Simulation summary

formula & case & method & remark & result \\
\hline
monoclinic-phase ZrO2(001) hydroxylated to 7.5 bridging OH per nm² & etch step HCl(g) → Cl (on 1 Zr) + H (on 1 O) (HCl splitting its H-Cl bond, starting over Zr and O), lateral cell size: 1.07 nm² & r²SCAN+rVV10 & charges from the smooth valence density & total Bader charge of the atoms that came from the gas (with the products adsorbed) -0.06 e \\
adsorbate-free α-quartz SiO2(0001) slab capped by siloxane linkages & reaction N2H4 → NHNH2* + H* (dissociative adsorption), computational cell spanning 1.44 nm^2 & r²SCAN+rVV10 & the saddle covers only part of the step; the saddle may be that of another motion; charges from the smooth valence density & total Bader charge of the atoms that came from the gas (at the transition state) -0.04 e \\
adsorbate-free GaAs(110) & etch step *GaBr + Br2(g) → *GaBr-Br + Br (on 1 As), where Br is shared with Ga (Br2 splitting its Br-Br bond; once the site has reacted with 1 Br2), lateral cell size: 1.35 nm² & r²SCAN+rVV10 & the molecule first splits at other atoms; the saddle covers only a later part of the step; charges from the smooth valence density & total Bader charge of the atoms that came from the gas (at the transition state) -0.89 e \\